Within ωB97X-D3(BJ), gaseous Ti(CF3)4⁻ (doublet, anion of: tetrakis(trifluoromethyl)titanium) is found to have a zero-point vibrational energy of 1.372 eV.
Within ωB97X-D3(BJ), gaseous CrO2(NMe2)2⁺ (doublet, cation of: bis(dimethylamido)dioxochromium) is found to have a zero-point vibrational energy of 4.639 eV.
Within ωB97X-D3(BJ), gaseous AsCl2(NiPr2)⁻ (doublet, anion of: dichloro(diisopropylamino)arsine) is found to have a zero-point vibrational energy of 5.365 eV.
Within ωB97X-D3(BJ), gaseous SbH(tBu)2⁺ (doublet, cation of: bis(tert-butyl)hydridoantimony) is found to have a zero-point vibrational energy of 6.831 eV.
gaseous CoCp(CO)(NMe3) (name: carbonyl(cyclopentadienyl)(trimethylamine)cobalt) was studied in ωB97X-D3(BJ) (remark: a ground state's spin is unsure), where its zero-point vibrational energy equals 5.856 eV.
Within ωB97X-D3(BJ), gaseous Se(NH2)(OtBu)⁻ (doublet, anion of: amido(tert-butoxo)selenium) is found to have a zero-point vibrational energy of 4.079 eV.
gaseous Hf(vinyl)(NMe2)3⁻ (doublet, anion of: tris(dimethylamido)(vinyl)hafnium) was studied in ωB97X-D3(BJ) (remark: the ion is at best metastable), where its zero-point vibrational energy equals 7.628 eV.
gaseous FeCpMe(CO)2⁻ (doublet, anion of: dicarbonyl(cyclopentadienyl)(methyl)iron) was studied in ωB97X-D3(BJ), where its zero-point vibrational energy equals 3.659 eV.
Within ωB97X-D3(BJ), gaseous GaCp3⁻ (doublet, anion of: tris(cyclopentadienyl)gallium) is found to have a zero-point vibrational energy of 6.776 eV.
Within ωB97X-D3(BJ), gaseous PdMe2(PMe3)⁻ (doublet, anion of: dimethyl(trimethylphosphine)palladium) is found to have a zero-point vibrational energy of 4.988 eV.
Within ωB97X-D3(BJ), gaseous Hf(OMe)4(thf)⁺ (doublet, cation of: tetramethoxo(tetrahydrofuran)hafnium) is found to have a zero-point vibrational energy of 7.740 eV.
Within ωB97X-D3(BJ), gaseous W(CO)5(SMe2)⁻ (doublet, in loosely held pieces, anion of: pentacarbonyl(dimethyl sulfide)tungsten) is found to have a zero-point vibrational energy of 3.191 eV.
Within ωB97X-D3(BJ), gaseous LaEt3⁺ (doublet, cation of: triethyllanthanum) is found to have a zero-point vibrational energy of 5.098 eV.
gaseous V(vinyl)4⁻ (triplet, anion of: tetravinylvanadium) was studied in ωB97X-D3(BJ), where its zero-point vibrational energy equals 4.425 eV.
Within ωB97X-D3(BJ), gaseous La(OEt)3 (name: triethoxolanthanum) is found to have a zero-point vibrational energy of 5.681 eV.
gaseous SiCl3(iPr-amd)⁺ (doublet, cation of: trichloro(N,N'-diisopropylacetamidinato)silane) was studied in ωB97X-D3(BJ), where its zero-point vibrational energy equals 6.868 eV.
Within ωB97X-D3(BJ), gaseous Cu(allyl)⁻ (doublet, anion of: (allyl)copper) is found to have a zero-point vibrational energy of 1.847 eV.
gaseous Cu(nacnac)(SMe2) (name: (dimethyl sulfide)(N,N'-dimethyl-2,4-pentanediiminato)copper) was studied in ωB97X-D3(BJ), where its zero-point vibrational energy equals 7.423 eV.
Within ωB97X-D3(BJ), gaseous AlMe2(iPr-amd)⁻ (doublet, anion of: (N,N'-diisopropylacetamidinato)dimethylaluminium) (remark: the ion is at best metastable) is found to have a zero-point vibrational energy of 8.506 eV.
gaseous V(tBu)Cl3 (name: (tert-butyl)trichlorovanadium) was studied in ωB97X-D3(BJ), where its zero-point vibrational energy equals 3.422 eV.
gaseous SbH2(OtBu) (name: (tert-butoxo)dihydridoantimony) was studied in ωB97X-D3(BJ), where its zero-point vibrational energy equals 3.824 eV.
gaseous CoH(cod)⁺ (doublet, rearranged, cation of: (1,5-cyclooctadiene)hydridocobalt) was studied in ωB97X-D3(BJ) (remark: a ground state's spin is unsure), where its zero-point vibrational energy equals 5.286 eV.
Within ωB97X-D3(BJ), gaseous VH(NHMe)3 (name: hydridotris(methylamido)vanadium) is found to have a zero-point vibrational energy of 4.581 eV.
Within ωB97X-D3(BJ), gaseous Ti(SiMe3)(OMe)3 (name: trimethoxo(trimethylsilyl)titanium) is found to have a zero-point vibrational energy of 6.461 eV.